Relaxed structures from a DFT study of an O vacancy near the interface of Al2O3 on In-terminated InP(001)

They can include metastable forms and reference structures, such as a clean host or a free molecule. Learned potentials proposed many of the starting structures, and made any amorphous part.

A reaction's end (Al58H4In56O97P48), relaxed in r2SCAN:
263
Lattice="11.8136 0 0 0 11.8136 0 0.3338 0.4991 31.6408" pbc="T T T"
In 6.452 5.708 0.003
In 0.5 0.14 0.071
O 7.887 10.854 0.105
In 8.98 3.052 0.15
In 2.75 3.302 0.22
In 11.512 6.28 0.161
In 6.057 0.036 0.423
In 8.91 9.218 0.888
In 2.921 9.081 0.993
P 4.514 4.741 1.537
P 7.406 1.77 1.696
P 10.284 4.637 1.694
P 1.539 1.707 1.818
P 1.354 7.393 1.837
P 7.306 7.475 1.759
P 10.637 10.763 1.845
P 4.544 10.626 2.031
In 5.882 3.258 3.139
In 8.954 0.283 3.19
In 11.805 3.176 3.186
In 3.054 6.049 3.212
In 8.835 6.075 3.247
In 11.844 9.088 3.304
In 2.962 0.308 3.383
In 5.961 8.968 3.364
P 10.356 1.743 4.742
P 4.532 1.753 4.737
P 1.538 4.589 4.678
P 7.371 4.615 4.731
P 10.354 7.553 4.707
P 7.496 10.542 4.673
P 4.413 7.553 4.777
P 1.54 10.529 4.783
In 5.987 0.188 6.163
In 11.824 0.21 6.19
In 2.987 3.147 6.216
In 8.864 3.165 6.223
In 5.929 6.089 6.229
In 11.873 6.083 6.157
In 8.912 9.051 6.196
In 2.984 9.057 6.267
P 1.51 1.657 7.678
P 7.425 1.651 7.693
P 4.457 4.611 7.698
P 10.386 4.627 7.662
P 1.5 7.55 7.687
P 7.421 7.583 7.673
P 4.5 10.542 7.672
P 10.378 10.522 7.677
In 8.912 6.101 9.138
In 2.988 0.172 9.151
In 8.902 0.169 9.167
In 5.935 3.125 9.162
In 11.835 3.127 9.154
In 2.979 6.075 9.165
In 5.942 9.045 9.162
In 11.83 9.024 9.156
P 10.386 1.632 10.645
P 4.45 1.654 10.629
P 1.487 4.615 10.634
P 7.439 4.615 10.604
P 4.481 7.53 10.627
P 1.507 10.489 10.618
P 7.423 10.504 10.64
P 10.378 7.542 10.654
In 5.952 0.192 12.096
In 2.948 3.12 12.091
In 8.903 3.139 12.09
In 5.981 6.073 12.115
In 2.954 8.969 12.073
In 8.877 9.002 12.114
In 11.849 11.94 12.132
In 11.843 6.062 12.159
P 4.473 4.577 13.543
P 4.46 10.449 13.471
P 1.495 1.65 13.576
P 7.408 1.7 13.555
P 10.389 4.551 13.626
P 7.454 7.515 13.645
P 10.32 10.473 13.591
P 1.51 7.539 13.652
In 3.004 11.915 14.926
In 8.908 0.26 15.04
In 5.949 9.083 15.007
In 5.887 3.107 15.075
In 3.042 6.017 15.054
In 8.91 5.975 15.13
In 11.742 8.97 15.099
In 11.73 2.961 15.15
P 4.617 1.361 16.447
P 1.353 10.661 16.407
P 1.683 4.36 16.478
P 4.541 7.539 16.52
P 7.315 10.665 16.454
P 7.374 4.527 16.617
P 10.431 1.402 16.676
P 10.472 7.343 16.695
In 2.864 9.056 17.562
In 8.884 9.082 17.597
In 2.937 2.521 17.874
In 8.82 2.842 17.995
In 6.338 6.419 17.956
In 0.566 5.923 18.051
H 11.857 2.796 18.32
O 1.393 7.787 18.411
In 6.068 12.088 18.404
O 7.322 8.084 18.633
H 11.337 3.205 18.685
In 1.209 11.969 18.698
O 7.737 1.363 19.134
O 4.424 3.288 19.142
H 9.556 3.921 19.165
O 2.656 10.348 19.255
O 8.596 10.25 19.392
O 3.393 6.016 19.654
O 4.328 0.703 19.777
O 5.608 10.231 19.805
O 0.661 4.754 19.891
Al 0.89 8.447 19.921
Al 7.122 9.3 19.916
Al 4.58 4.811 19.955
O 6.073 5.8 19.97
O 11.184 9.32 19.981
Al 1.058 3.059 20.228
Al 10.066 10.761 20.332
Al 3.986 10.861 20.33
O 11.657 11.752 20.271
Al 4.406 2.256 20.746
Al 7.948 1.454 20.932
O 11.798 7.171 20.862
O 11.405 2.537 21
O 2.298 8.383 21.031
O 6.25 2.223 21.128
Al 3.113 6.843 21.124
O 2.539 2.971 21.16
O 9.54 0.536 21.305
Al 0.432 5.61 21.416
O 7.128 8.265 21.402
Al 6.186 6.722 21.521
O 4.699 4.033 21.569
Al 10.817 8.506 21.647
O 8.516 3.113 21.687
O 9.474 9.762 21.745
Al 11.375 0.865 21.858
O 3.203 10.687 21.998
Al 10.234 3.324 22.125
Al 6.71 3.705 22.127
O 2.111 5.691 22.112
O 4.538 6.948 22.14
O 7.289 11.979 22.112
O 4.253 1.235 22.353
O 10.87 4.981 22.36
O 1.247 0.954 22.579
Al 3.048 4.107 22.565
O 6.892 5.469 22.562
Al 2.15 9.309 22.578
O 9.758 7.491 22.674
Al 8.346 8.664 22.744
O 0.321 9.203 22.66
Al 5.941 1.101 22.802
Al 8.934 11.511 22.988
Al 2.853 12.163 23.023
O 10.817 11.556 23.283
O 10.96 2.347 23.421
O 6.474 2.708 23.571
Al 10.181 6.09 23.648
O 1.58 3.772 23.736
O 2.837 8.133 23.751
O 4.116 4.769 23.863
O 8.45 10.047 23.941
Al 1.037 2.084 23.977
Al 3.778 6.588 23.968
Al 11.785 10.326 24.021
O 8.778 1.151 24.121
O 7.537 7.75 24.069
O 1.8 10.396 24.242
Al 7.157 6.056 24.265
O 8.882 5.237 24.442
O 6.104 0.457 24.57
O 2.771 1.279 24.559
O 11.678 6.408 24.565
Al 7.286 1.76 24.795
Al 1.138 5.142 24.858
O 5.271 6.862 24.865
Al 10.249 1.646 25.065
Al 2.382 9.003 25.232
Al 8.123 8.989 25.344
O 12.038 1.455 25.409
Al 4.997 4.565 25.38
O 6.736 4.784 25.423
O 2.574 5.989 25.372
O 10.974 9.605 25.406
O 6.319 9.595 25.619
O 9.42 7.626 25.76
O 10.168 3.34 25.949
Al 8.471 4.153 25.889
Al 11.337 7.808 25.873
Al 6.045 11.276 26.047
Al 3.667 1.419 26.08
O 4.585 2.981 26.128
Al 5.381 8.181 26.066
O 7.777 2.523 26.246
O 3.704 8.769 26.349
O 1.01 4.301 26.431
O 1.221 8.348 26.363
O 9.696 0.487 26.467
O 4.534 11.829 26.744
O 8.568 9.747 26.933
Al 10.239 10.55 26.891
Al 0.727 0.999 26.999
O 4.474 5.341 27.001
Al 2.598 5.105 27.136
Al 11.376 3.61 27.224
O 11.084 6.555 27.181
Al 9.318 6.663 27.236
O 6.56 7.467 27.24
O 12.04 11.197 27.234
O 2.366 1.46 27.318
O 8.639 5.063 27.433
O 6.906 12.11 27.396
Al 8.4 1.304 27.578
Al 2.582 8.109 27.734
Al 4.797 3.66 27.887
O 11.507 2.016 28.035
O 1.914 6.447 28.093
Al 5.547 6.337 28.257
Al 7.658 8.867 28.283
O 3.054 3.814 28.366
O 10.809 9.435 28.415
Al 12.076 6.15 28.546
O 4.151 7.565 28.517
Al 5.37 12.183 28.532
O 4.869 2.088 28.613
O 6.153 4.635 28.624
O 8.843 7.482 28.667
O 6.097 9.692 28.655
O 8.573 2.689 28.752
O 11.657 4.448 28.804
O 1.996 9.545 28.838
Al 0.402 10.385 28.767
Al 7.882 4.266 28.901
Al 3.052 1.941 28.95
O 9.201 12.126 29.015
O 3.678 11.962 29.345
Al 10.637 1.244 29.409
Al 5.162 8.559 29.575
Al 10.023 8.406 29.683
O 11.481 7.128 29.8
O 8.488 9.552 29.785
O 6.104 7.09 29.925
O 11.78 11.732 29.887
Al 3.014 10.515 29.968
Al 8.036 11.22 29.99
O 6.442 12.05 30.008
O 1.722 2.172 30.141
Al 0.549 3.509 30.166
O 8.117 4.839 30.608
O 10.896 2.5 30.718
O 4.153 9.374 30.71
H 4.263 2.986 30.855
O 1.269 4.755 31.187
O 10.373 8.427 31.439
O 2.094 10.835 31.422

A reaction's end (Al58H4In56O97P48), relaxed in r2SCAN:
263
Lattice="11.8136 0 0 0 11.8136 0 0.3338 0.4991 31.6408" pbc="T T T"
In 6.448 5.715 0.004
In 0.502 0.14 0.075
In 8.975 3.052 0.143
O 7.888 10.854 0.107
In 2.752 3.3 0.215
In 11.508 6.281 0.156
In 6.056 0.032 0.429
In 8.909 9.219 0.891
In 2.928 9.074 0.994
P 4.524 4.729 1.54
P 7.418 1.76 1.698
P 10.294 4.626 1.69
P 1.555 1.698 1.82
P 1.364 7.379 1.831
P 7.318 7.466 1.766
P 10.648 10.751 1.848
P 4.557 10.608 2.038
In 5.898 3.247 3.137
In 8.969 0.273 3.192
In 11.819 3.165 3.183
In 3.067 6.037 3.21
In 8.85 6.061 3.246
In 0.044 9.071 3.299
In 2.977 0.295 3.383
In 5.976 8.953 3.371
P 4.559 1.731 4.734
P 10.383 1.721 4.744
P 1.561 4.569 4.678
P 7.396 4.593 4.731
P 10.378 7.53 4.706
P 7.521 10.521 4.676
P 4.433 7.528 4.782
P 1.564 10.501 4.777
In 6.014 0.167 6.163
In 11.854 0.179 6.185
In 3.017 3.126 6.211
In 8.891 3.142 6.222
In 0.086 6.061 6.157
In 5.955 6.063 6.228
In 8.94 9.027 6.194
In 3.008 9.035 6.268
P 1.558 1.615 7.666
P 7.461 1.621 7.694
P 4.494 4.577 7.7
P 10.422 4.593 7.663
P 1.533 7.519 7.691
P 7.456 7.55 7.669
P 4.534 10.513 7.671
P 10.414 10.487 7.677
In 11.88 3.076 9.132
In 8.947 6.068 9.134
In 3.036 0.145 9.158
In 5.974 3.092 9.166
In 3.016 6.042 9.163
In 5.978 9.013 9.153
In 11.866 8.99 9.162
In 8.942 11.949 9.163
P 4.516 1.607 10.648
P 10.442 1.588 10.637
P 1.544 4.541 10.613
P 7.485 4.576 10.608
P 4.525 7.495 10.621
P 1.548 10.462 10.616
P 7.465 10.464 10.631
P 10.418 7.496 10.658
In 3.01 3.074 12.099
In 8.965 3.095 12.075
In 6.024 6.038 12.111
In 11.882 5.968 12.119
In 3.003 8.946 12.059
In 8.909 8.963 12.108
In 11.893 11.899 12.144
In 6.029 11.964 12.121
P 4.548 4.521 13.55
P 4.513 10.412 13.474
P 1.55 1.608 13.59
P 7.541 1.633 13.575
P 10.431 4.494 13.638
P 1.565 7.441 13.564
P 7.499 7.472 13.646
P 10.365 10.416 13.593
In 3.067 11.88 14.945
In 3.098 5.993 15.015
In 11.755 8.789 14.999
In 6.011 9.056 15.012
In 6.021 3.066 15.05
In 8.945 5.927 15.138
In 9.013 12 15.116
In 11.817 2.941 15.163
P 1.422 10.407 16.223
P 4.715 1.365 16.413
P 1.663 4.444 16.457
P 4.614 7.473 16.504
P 7.333 10.661 16.478
P 7.475 4.449 16.653
P 10.47 7.308 16.708
P 10.574 1.375 16.767
In 2.9 8.93 17.559
In 8.874 9.05 17.614
In 3.022 2.678 17.702
H 2.105 0.968 17.833
In 6.392 6.345 17.963
In 8.959 2.821 18.107
In 0.531 5.931 18.132
In 0.745 11.706 18.332
In 6.026 0.304 18.449
O 1.392 7.772 18.431
O 7.292 8.066 18.626
H 1.33 2.597 18.87
O 7.742 1.374 19.146
O 4.367 3.287 19.166
H 9.666 3.958 19.211
O 2.426 10.181 19.275
O 8.524 10.253 19.39
O 3.36 6.003 19.678
O 5.489 10.212 19.747
O 4.208 0.684 19.759
O 0.553 4.835 19.946
Al 1.005 8.636 19.893
Al 7.035 9.301 19.889
O 11.208 9.411 19.937
Al 4.555 4.81 19.982
O 6.053 5.792 19.979
O 11.547 11.859 20.131
Al 1.016 3.169 20.31
Al 3.815 10.835 20.266
Al 9.999 10.791 20.309
Al 4.327 2.239 20.757
O 11.836 7.282 20.84
Al 7.911 1.476 20.95
O 11.348 2.591 21.034
O 6.197 2.206 21.115
Al 3.089 6.835 21.15
O 2.332 8.387 21.086
O 2.509 3.014 21.23
O 9.501 0.556 21.307
Al 0.379 5.721 21.45
O 7.09 8.284 21.389
Al 6.163 6.73 21.53
O 4.693 4.037 21.59
Al 10.833 8.557 21.613
O 8.467 3.134 21.694
O 9.466 9.775 21.712
Al 11.337 0.898 21.796
O 3.12 10.718 21.97
Al 6.638 3.716 22.12
O 2.07 5.717 22.148
O 7.262 11.989 22.118
Al 10.187 3.379 22.158
O 4.519 6.939 22.159
O 4.215 1.232 22.355
O 10.828 5.044 22.38
O 1.19 0.984 22.563
Al 3.012 4.129 22.602
O 6.868 5.479 22.57
O 0.317 9.26 22.649
Al 2.142 9.321 22.606
O 9.769 7.537 22.662
Al 8.342 8.683 22.717
Al 5.901 1.098 22.8
Al 2.796 0.372 23.013
Al 8.914 11.542 22.99
O 10.797 11.59 23.25
O 10.914 2.42 23.467
O 6.427 2.712 23.565
Al 10.15 6.149 23.675
O 1.549 3.797 23.768
O 2.835 8.164 23.788
O 4.095 4.787 23.883
O 8.445 10.063 23.921
Al 0.975 2.116 23.968
Al 3.764 6.609 23.992
O 7.537 7.765 24.049
Al 11.769 10.373 24.012
O 8.752 1.168 24.128
Al 7.128 6.077 24.268
O 1.788 10.428 24.257
O 8.862 5.266 24.459
O 6.08 0.466 24.572
O 2.732 1.298 24.551
O 11.666 6.449 24.575
Al 7.254 1.777 24.79
Al 1.112 5.171 24.875
O 5.268 6.891 24.869
Al 10.217 1.68 25.078
Al 2.372 9.043 25.257
Al 8.116 9.007 25.325
O 12.007 1.458 25.407
Al 4.984 4.552 25.386
O 6.716 4.792 25.421
O 2.555 6.01 25.389
O 10.966 9.637 25.398
O 6.313 9.609 25.614
O 9.416 7.645 25.747
Al 8.448 4.171 25.895
Al 11.332 7.84 25.878
O 10.142 3.359 25.98
Al 6.03 11.288 26.048
Al 3.642 1.421 26.066
O 4.571 2.976 26.133
Al 5.372 8.203 26.073
O 7.754 2.536 26.242
O 0.986 4.326 26.448
O 1.211 8.377 26.382
O 3.697 8.793 26.37
O 9.677 0.506 26.474
O 4.516 11.837 26.741
O 8.559 9.76 26.923
Al 10.226 10.569 26.888
Al 0.712 1.012 26.993
O 4.463 5.341 27
Al 2.585 5.116 27.14
Al 11.358 3.623 27.24
O 11.072 6.576 27.181
Al 9.306 6.679 27.225
O 6.549 7.478 27.242
O 12.025 11.212 27.24
O 2.35 1.466 27.315
O 8.614 5.086 27.436
O 6.89 12.121 27.4
Al 8.381 1.321 27.581
Al 2.574 8.117 27.745
Al 4.781 3.664 27.893
O 11.502 2.027 28.043
O 1.904 6.457 28.102
Al 5.537 6.343 28.255
Al 7.65 8.88 28.274
O 3.039 3.819 28.367
O 10.798 9.445 28.411
Al 12.063 6.161 28.543
O 4.143 7.566 28.523
Al 5.359 12.189 28.535
O 4.857 2.094 28.623
O 6.135 4.644 28.632
O 6.085 9.701 28.646
O 8.834 7.497 28.659
O 8.546 2.704 28.752
O 11.639 4.462 28.82
O 1.986 9.55 28.848
Al 0.393 10.389 28.765
Al 3.039 1.942 28.946
Al 7.866 4.282 28.903
O 9.193 12.143 29.021
O 3.666 11.966 29.344
Al 10.64 1.242 29.413
Al 5.159 8.565 29.572
Al 10.013 8.414 29.678
O 11.476 7.141 29.799
O 8.478 9.562 29.779
O 6.102 7.099 29.926
O 11.778 11.731 29.895
Al 3.008 10.519 29.974
Al 8.032 11.229 29.992
O 6.433 12.051 30.013
O 1.716 2.175 30.145
Al 0.544 3.514 30.169
O 8.112 4.848 30.611
O 10.893 2.499 30.72
O 4.153 9.38 30.71
H 4.268 2.993 30.852
O 1.269 4.753 31.194
O 10.362 8.428 31.436
O 2.099 10.838 31.436

A reaction's end (Al58H4In56O97P48), relaxed in r2SCAN:
263
Lattice="11.8136 0 0 0 11.8136 0 0.3338 0.4991 31.6408" pbc="T T T"
In 6.461 5.724 -0.002
In 0.516 0.133 0.077
In 8.988 3.056 0.144
O 7.899 10.846 0.11
In 2.763 3.317 0.222
In 11.5 6.304 0.165
In 6.071 0.04 0.426
In 8.936 9.235 0.923
In 2.946 9.085 1.006
P 4.521 4.769 1.538
P 7.412 1.786 1.695
P 10.287 4.654 1.691
P 1.547 1.726 1.819
P 1.355 7.413 1.842
P 7.315 7.497 1.763
P 10.652 10.793 1.862
P 4.553 10.649 2.038
In 5.897 3.291 3.137
In 8.969 0.323 3.201
In 11.825 3.211 3.184
In 3.067 6.081 3.216
In 8.849 6.104 3.25
In 0.054 9.122 3.316
In 2.978 0.345 3.386
In 5.981 9.003 3.369
P 4.543 1.798 4.739
P 10.369 1.794 4.746
P 1.547 4.634 4.684
P 7.38 4.656 4.734
P 10.362 7.597 4.709
P 7.506 10.587 4.679
P 4.422 7.598 4.778
P 1.554 10.577 4.792
In 6.005 0.246 6.167
In 11.845 0.271 6.194
In 3.006 3.204 6.219
In 8.884 3.225 6.227
In 0.078 6.145 6.161
In 5.948 6.145 6.229
In 8.931 9.107 6.2
In 3.009 9.117 6.272
P 1.526 1.726 7.685
P 7.437 1.72 7.694
P 4.47 4.677 7.699
P 10.399 4.7 7.665
P 1.512 7.625 7.689
P 7.433 7.648 7.676
P 4.516 10.611 7.679
P 10.389 10.594 7.677
In 8.934 6.184 9.146
In 3.013 0.254 9.159
In 8.922 0.252 9.167
In 5.958 3.205 9.163
In 11.858 3.213 9.155
In 2.999 6.158 9.16
In 5.966 9.123 9.168
In 11.854 9.117 9.157
P 4.476 1.742 10.639
P 10.394 1.734 10.642
P 1.504 4.711 10.633
P 7.455 4.7 10.608
P 4.493 7.617 10.625
P 1.512 10.6 10.627
P 7.442 10.595 10.642
P 10.398 7.643 10.652
In 5.99 0.293 12.109
In 11.866 0.263 12.141
In 2.982 3.232 12.084
In 8.923 3.238 12.102
In 6 6.167 12.114
In 2.964 9.068 12.058
In 8.913 9.117 12.119
In 11.869 6.175 12.156
P 4.457 10.564 13.453
P 1.495 1.814 13.587
P 7.448 1.799 13.591
P 4.506 4.667 13.552
P 10.383 4.694 13.622
P 7.486 7.613 13.617
P 1.519 7.667 13.643
P 10.36 10.6 13.601
In 3.013 0.246 14.895
In 5.988 9.196 14.938
In 3.044 6.13 15.015
In 8.929 0.326 15.069
In 5.902 3.193 15.108
In 11.737 9.068 15.135
In 11.8 3.229 15.155
In 8.983 6.169 15.175
P 4.598 7.628 16.429
P 1.359 10.828 16.393
P 7.303 10.762 16.448
P 4.608 1.448 16.466
P 1.694 4.589 16.544
P 7.437 4.604 16.61
P 10.398 1.707 16.674
P 10.552 7.463 16.737
In 2.968 9.216 17.387
In 8.857 9.105 17.498
In 2.846 2.629 17.787
In 6.324 6.449 17.916
In 0.447 0.716 18.228
In 8.809 3.023 18.173
O 1.512 7.991 18.315
In 6.078 0.305 18.415
In 1.121 6.014 18.528
O 7.331 8.089 18.578
O 7.762 1.4 19.147
O 4.316 3.285 19.143
O 2.731 10.115 19.305
O 8.627 10.233 19.328
H 9.514 4.046 19.37
O 3.148 5.944 19.678
Al 1.324 9 19.731
O 4.365 0.656 19.762
O 5.657 10.22 19.804
O 5.889 5.862 19.912
Al 7.161 9.269 19.894
O 0.635 4.541 19.951
Al 4.46 4.804 19.959
O 11.449 9.371 20.018
O 11.489 11.837 20.075
H 2.314 0.64 20.178
Al 1.052 2.89 20.294
Al 10.095 10.649 20.292
Al 4.013 10.806 20.333
H 1.762 12.08 20.503
Al 4.377 2.222 20.739
O 11.817 6.973 20.692
Al 7.917 1.404 20.953
O 11.351 2.445 21.031
O 6.215 2.205 21.119
O 2.268 8.345 21.101
O 2.53 2.867 21.216
Al 2.987 6.791 21.201
O 9.478 0.434 21.355
Al 0.369 5.484 21.429
O 7.126 8.196 21.359
Al 6.127 6.699 21.502
Al 10.973 8.339 21.503
O 4.645 4.014 21.555
O 9.544 9.527 21.578
O 8.483 3.041 21.727
Al 11.299 0.779 21.843
O 3.207 10.623 22.018
Al 6.683 3.658 22.136
O 4.471 6.861 22.125
O 7.237 11.954 22.136
Al 10.197 3.243 22.168
O 2.048 5.599 22.168
O 4.223 1.184 22.346
O 10.853 4.869 22.42
O 6.854 5.426 22.52
O 1.182 0.854 22.595
Al 3.017 4.031 22.597
O 9.846 7.381 22.629
Al 2.145 9.251 22.637
Al 8.442 8.546 22.652
O 0.327 9.07 22.694
Al 5.894 1.057 22.829
Al 8.888 11.505 23.014
Al 2.824 12.106 23.014
O 10.782 11.445 23.242
O 10.919 2.262 23.455
O 6.43 2.665 23.583
Al 10.178 6.022 23.666
O 1.561 3.679 23.768
O 2.844 8.07 23.79
O 8.488 9.961 23.838
O 4.103 4.7 23.88
Al 0.991 1.998 23.987
Al 3.766 6.52 23.994
O 7.576 7.683 24.002
Al 11.743 10.219 23.997
O 8.744 1.099 24.166
Al 7.137 6.008 24.235
O 1.77 10.324 24.254
O 8.856 5.171 24.431
O 6.072 0.418 24.591
O 2.747 1.202 24.559
O 11.669 6.332 24.598
Al 7.246 1.726 24.82
O 5.283 6.835 24.832
Al 1.126 5.07 24.869
Al 10.219 1.61 25.111
Al 2.367 8.949 25.258
Al 8.134 8.935 25.271
O 12.008 1.398 25.432
Al 4.988 4.477 25.387
O 6.717 4.739 25.407
O 2.562 5.922 25.384
O 10.956 9.545 25.418
O 6.323 9.547 25.567
O 9.409 7.563 25.739
Al 8.45 4.119 25.894
Al 11.328 7.745 25.874
O 10.148 3.302 25.976
Al 5.376 8.146 26.039
Al 3.651 1.347 26.079
O 4.581 2.905 26.14
Al 6.039 11.215 26.059
O 7.757 2.49 26.261
O 1.208 8.292 26.385
O 3.698 8.714 26.367
O 9.679 0.446 26.495
O 0.997 4.246 26.452
O 4.522 11.764 26.753
O 8.548 9.7 26.883
Al 10.225 10.5 26.889
Al 0.714 0.949 27.015
O 4.465 5.283 26.994
Al 2.583 5.053 27.146
Al 11.364 3.567 27.244
O 11.06 6.516 27.199
Al 9.295 6.63 27.232
O 6.527 7.432 27.232
O 12.03 11.147 27.244
O 2.355 1.409 27.321
O 8.607 5.036 27.434
O 6.898 12.067 27.402
Al 8.381 1.275 27.602
Al 2.565 8.054 27.754
Al 4.787 3.608 27.901
O 11.5 1.973 28.052
O 1.892 6.393 28.108
Al 7.621 8.845 28.245
Al 5.526 6.301 28.256
O 3.046 3.763 28.372
O 10.774 9.412 28.421
O 4.122 7.506 28.546
Al 5.355 12.119 28.538
O 4.862 2.035 28.628
O 6.129 4.604 28.642
Al 12.052 6.113 28.564
O 6.041 9.67 28.597
O 8.811 7.463 28.651
O 8.538 2.666 28.768
O 11.639 4.41 28.822
Al 0.38 10.341 28.779
Al 7.861 4.247 28.91
O 1.971 9.493 28.859
Al 3.044 1.891 28.951
O 9.192 12.112 29.04
O 3.658 11.917 29.345
Al 10.641 1.205 29.432
Al 5.145 8.535 29.56
Al 9.977 8.389 29.677
O 11.441 7.099 29.806
O 8.434 9.528 29.756
O 6.113 7.084 29.911
O 11.778 11.692 29.903
Al 2.994 10.474 29.976
Al 8.03 11.197 30.002
O 6.426 11.998 30.018
O 1.719 2.136 30.149
Al 0.553 3.483 30.179
O 8.116 4.839 30.608
O 10.899 2.472 30.733
O 4.152 9.349 30.713
H 4.275 2.997 30.864
O 1.274 4.738 31.185
O 10.361 8.452 31.425
O 2.095 10.818 31.438
